SiH4 adsorbed on amorphous SiO2 with 4.1 OH per nm², coverage 0.69 per nm², intact by r²SCAN+rVV10 (remark: one small patch, and a learned potential made the glass; the surface is metastable, as it has a lower form) -> energy cost of deforming the surface to its adsorbed geometry 0.00 eV, adsorbate preparation energy 0.00 eV, interaction energy between the deformed adsorbate and the deformed surface -0.33 eV, adsorption energy contribution from nonlocal vdW correlation -0.18 eV, ΔZPE of adsorption 0.04 eV, maximum harmonic frequency of the adsorbate 2251 1/cm
reaction MoF* → Mo* + F* on Mo(110) precovered with 10.7 F per nm², supercell area of 1.12 nm² by optB88-vdW//rev-vdW-DF2 (remark: the same calculation in rev-vdW-DF2 missed its lab check on clean surfaces' barriers; the layer rearranges into a higher form than its reference, and a lower one may exist; the layer has a lower arrangement that the search missed; the saddle has no imaginary mode on a rigid slab) -> reaction barrier measured from the adsorbed reactant 0.44 eV, reverse reaction barrier with respect to separately adsorbed products 0.31 eV
bare (100) face of MgO, Si atom (in H9NSi3; bonded to 4 H and N, and to O of the surface) of reacted trisilylamine (rearranged), 0.71 nm⁻² coverage by r²SCAN ΔSCF on r²SCAN+rVV10 geometries (remark: its lab check passed, but had no case like this; other products may be lower) -> Si 2p3/2 XPS peak position on a binding-energy scale zeroed at the adsorbate-free surface's vacuum level and calibrated with one measured line 104.50 eV
reaction dmap* → CH3N(CH3)CH2C(CH3)O* + H* on Cu(111), dmap: 1-dimethylamino-2-propoxide by r²SCAN+rVV10//rev-vdW-DF2 (remark: the same calculation in rev-vdW-DF2 missed its lab check) -> reaction barrier measured from the adsorbed reactant 1.28 eV
amorphous InGaZnO₄ cooled from the melt at 270 K/ps, O atom (of a hydroxyl; neighbours Ga at 1.85 Å (which has 4 O), Zn at 1.99 Å (4 O); H at 0.975 Å; 0.98 Å from the defect) at an O vacancy holding two H (charge +2; as one H on metal and a hydroxyl; the missing O was bonded to 1 In, 1 Ga and 2 Zn; nearest metals Ga at 1.8 Å, In at 2.1 Å, Zn at 2.4 Å, Zn at 2.5 Å and In at 3.5 Å) by LAK on r²SCAN geometries (remark: such values missed their lab check; a learned potential made the glass) -> nuclear quadrupole coupling constant C_Q of ¹⁷O -6.37 MHz, EFG asymmetry parameter η 0.43
unsupported (011) nanosheet comprising 8 cationic layers of orthorhombic Pca21-ZrO₂, polar axis [001], coverage of 3 H₂O per 38 Å² on each face, with 1 H⁺ per 38 Å² shifted from the positive face to the negative face by r²SCAN+rVV10 (remark: not checked against measurements) -> cation layer 1–2 spacing (numbering from the +P face) 1.673 Å, cation layer 2–3 spacing (numbering from the +P face) 1.849 Å, cation layer 3–4 spacing (numbering from the +P face) 1.773 Å, cation layer 4–5 spacing (numbering from the +P face) 1.803 Å, cation layer 5–6 spacing (numbering from the +P face) 1.784 Å, cation layer 6–7 spacing (numbering from the +P face) 1.818 Å
gaseous Nb(NH2), name: amidoniobium by ωB97M-V//ωB97X-D3(BJ) (remark: the triplet is spin-contaminated, so the true gap may differ much) -> spin-state splitting E_triplet − E_quintet (no ZPE) 0.44 eV
bond scission of adsorbed Al(CH₃)F that gives Al(CH₃)* and F* on rhodium (211) by harmonic transition-state theory on optB88-vdW//rev-vdW-DF2 (remark: the same calculation in rev-vdW-DF2 missed its lab check on barriers) -> base-10 logarithm of the forward reaction rate constant in s⁻¹ at 200 °C 5.2, base-10 logarithm of the forward reaction rate constant in s⁻¹ at 300 °C 6.6, base-10 logarithm of the forward reaction rate constant in s⁻¹ at 400 °C 7.6, base-10 logarithm of the per-site reverse rate constant in s⁻¹ at 300 °C and unit coverages 9.8
surface reaction Ru(CH₂CHCHCH₂)(CO)₃(ads) + O(ads) → Ru(CO)₃(ads) + CH₂CHCHCH₂O(ads) on Ru(0001) by harmonic transition-state theory on RPBE//rev-vdW-DF2 (remark: the saddle is only one stage's, and another may be higher; a much lower path may exist; DFT didn't follow the whole path) -> 200 °C forward rate constant per site at unit coverages, log10(k/s⁻¹) -13.6, 300 °C forward rate constant per site at unit coverages, log10(k/s⁻¹) -8.7, 400 °C forward rate constant per site at unit coverages, log10(k/s⁻¹) -5.3, base-10 logarithm of the per-site reverse rate constant in s⁻¹ at 300 °C and unit coverages -2.4
ion-pair production in the gas phase (e + TaF₄(OH) → TaF₃(OH)⁺ + F⁻ + e) by ωB97M-V//ωB97X-D3(BJ) (remark: not checked against measurements) -> thermodynamic energy threshold E_thr at 0 K 9.66 eV
elementary step CH₂N* → HCN* + H* at the Al/Ir-terminated (110) surface of IrAl by optB88-vdW//rev-vdW-DF2 (remark: the same calculation in rev-vdW-DF2 missed its lab check) -> reaction barrier measured from the adsorbed reactant 1.25 eV
gas-phase dissociative electron attachment e⁻ + InMe2(hfac) → InMe(hfac) + CH3⁻, hfac: hexafluoroacetylacetonato by r²SCAN-D4//ωB97X-D3(BJ) (remark: not checked against measurements) -> thermodynamic energy threshold E_thr at 0 K 2.66 eV
the gas-phase reaction CH4 → CH3 + H by ωB97M(2)//PBE0-D3(BJ) -> enthalpy change for the reaction at 298 K 440.6 kJ/mol
amorphous In-Ga-Zn oxide (In:Ga:Zn = 3:1:1), O atom (bonded to 1 In, 1 Ga and 1 Zn at 1.82 to 2.10 Å), defect-free, quenched sample 3 by LAK on r²SCAN geometries (remark: such values missed their lab check; a learned potential made the glass; the sign means little, as η is near 1) -> nuclear quadrupole coupling constant C_Q of ¹⁷O -3.56 MHz
gas-phase reaction [SrEt2]2 → 2 SrEt2 by a collision-limit estimate on r²SCAN-D4//PBE0-D3(BJ) (remark: not checked against measurements) -> log10 of the upper limit to the high-pressure-limit rate constant (s⁻¹) at 200 °C -6.6, log10 of the upper limit to the high-pressure-limit rate constant (s⁻¹) at 300 °C -2.2, log10 of the upper limit to the high-pressure-limit rate constant (s⁻¹) at 400 °C 0.8
SiMe2(NMe2)2 adsorbed on bare bixbyite In2O3(111), 0.56 intact molecules per nm² by r²SCAN+rVV10 -> Bader net charge on the adsorbed molecule or its fragments 0.15 e, vacuum energy level shift on adsorption -0.90 eV
Si3Ge (P-4m2) with In on 1.04% of the Si sites (3.8×10²⁰ cm⁻³), ordered alloy, periodic array of neutral dopants, site beside 2 Si and 2 Ge, at the undoped r2SCAN lattice, site symmetry mm2, no spin-orbit coupling by TASK on r²SCAN geometries (remark: not checked against measurements; another form is close in energy, and other methods may prefer it) -> energy shift upon doping of the lowest component of the split valence band maximum -0.436 eV, spectral weight in the lowest-energy level arising from valence band edge splitting 9 %, doping-induced shift of the second-lowest VBM-derived level 0.110 eV, SW of the 2nd-lowest VBM sublevel 44 %, shift on doping of the third-lowest level into which the valence band edge splits 0.157 eV, spectral weight of the third-lowest level into which the valence band edge splits 41 %
copper dialuminide (CuAl₂) in I4/mcm, No. 140, freestanding 1.84 nm thick membrane with (110) surface orientation, made, 17 atomic planes, both surfaces truncated at the Al plane 1.35 Å above the next Al plane, ordered array of 4.9 O adatoms per nm² on the upper surface by RPBE on rescaled r²SCAN geometries (remark: this method missed its lab check on elements' work functions) -> WF (avg. of top and bottom faces) 4.21 eV
Y-doped tetragonal (P42/nmc) Hf₀.₅Zr₀.₅O₂ with Y on 6.25% of cation sites and compensating vacancies on 1.56% of O sites, coherent with the (111) plane of the polar phase at -1% biaxial strain, in its own most stable orientation, one SQS supercell (Hf₁₅Zr₁₅Y₂O₆₃) by r²SCAN+rVV10 -> CN_eff(O) 3.4, average bond distance of O to its bonded neighbors 2.151 Å
solid Hf(C8H13O3)4 (C8H13O3 has SMILES CC([O-])=CC(=O)OC(C)(C)C), molecular crystal, space group I41/a, Z = 2 in the primitive cell, hypothetical structure based on the Zr analogue by rev-vdW-DF2 -> average Hf–O bond length 2.181 Å, min. intermol. O-H dist. 2.56 Å, shortest intermolecular hydrogen–hydrogen contact distance 2.31 Å, min. intermol. C-H dist. 2.89 Å
a-HfO₂ (6.7 OH/nm²), reaction O-H* + HfI4 → O-HfI3* + HI at a full inhibitor layer of butylphosphonic acid (bound by BuPO3H2 + OH* → PC4H10O3* + H2O; 3.3 per nm²), less one molecule per cell,, surface cell area 1.19 nm² by rev-vdW-DF2//r²SCAN+rVV10 (remark: not checked against measurements; one patch of a glass that a learned potential made) -> reaction energy between isolated reactants and isolated products -0.23 eV
NaCl-type GaN with 16.7% Zn and 8.33% Ta substitution on the cation sublattice, unstressed, disorder represented by a single Ga₃₆Zn₈Ta₄N₄₈ quasirandom cell by r²SCAN (remark: not checked against measurements) -> unit-cell parameter a 4.271 Å
atomic O adlayer on Si-terminated NiSi₂(111), supercell area of 1.15 nm² by optB88-vdW//rev-vdW-DF2 (remark: not checked against measurements; the surface itself rearranges; lies above a mixture of thinner and denser layers in rev-vdW-DF2) -> E_form per adsorbate (mean, 5.2 nm⁻², O₂(g) reference) -2.79 eV, E_form per adsorbate (mean, 7.8 nm⁻², O₂(g) reference) -2.97 eV
Si_Mo substitutional defect at the coincidence-site interface of tetragonal-phase MoSi₂(110) and N-terminated TiN(111), interface supercell with 4:9 surface cells, twist 0.1°, TiN strain components 0.9% and 0.6%, 1 antisite atom per 0.71 nm² by GGA-PBEsol (remark: the same calculation in r2SCAN missed its lab check; an idealized interface, with no sites tried inside the TiN; the fracture surfaces are metastable) -> ΔW_sep per antisite (Rice–Wang), antisite on the MoSi₂ fracture surface, negative if embrittling -2.39 eV